- Y₄AuAl₃ (P4/mmm), (110) surface plane, t_film = 10.1 Å: DFT (r2SCAN) surface energy 1.11 J/m2
- Ru₂Ir₂Co (R3m), (11-20) surface plane, t_film = 9.3 Å: MACE-MPA-0 (machine-learned potential) surface energy 2.75 J/m2
- TiNbNi₂Zn₂ (P-3m1), (11-20) surface plane, t_film = 8.5 Å: DFT (PBEsol) surface energy 2.39 J/m2
- FePt₂Ni₈ (C2/m), (100) surface plane, t_film = 12.3 Å: HISS (remark: doubtful: it includes the strain energy of another functional's geometry) surface energy 1.44 J/m2
- Y2PtAs2 (P63mc), (11-20) surface, 8.5 Å film: DFT (r2SCAN) (remark: doubtful) surface energy 1.26 J/m2
- GaAl2P2Sb (Cm), (010) surface, 6.0 Å film: hybrid DFT (HSE06) surface energy 0.80 J/m2
- Ca₂YAu₂AgIn₃ (Amm2), (010) surface plane, t_film = 13.5 Å: MACE-MPA-0 (machine-learned potential) surface energy 0.77 J/m2
- Ti3PN (Cmcm), (110) surface, 9.1 Å film: PET-MAD-S 1.6 (machine-learned potential) surface energy 2.45 J/m2
- Ga₂AlP₂Sb (Cm), (010) surface plane, t_film = 6.0 Å: MACE-MPA-0+D3(BJ) (machine-learned potential) surface energy 0.86 J/m2
- CaYPt₂ (P4/mmm), (110) surface plane, t_film = 7.3 Å: MS-PBEl (remark: doubtful: it includes the strain energy of another functional's geometry) surface energy 0.99 J/m2
- TiNb3C2N2 (I4/mmm), (100) surface, 10.9 Å film: DFT-LDA (remark: doubtful: it includes the strain energy of another functional's geometry) surface energy 1.71 J/m2
- magnesium tin nitride (I-42d), (110) surface plane, t_film = 6.8 Å: DFT (r2SCAN) surface energy 1.80 J/m2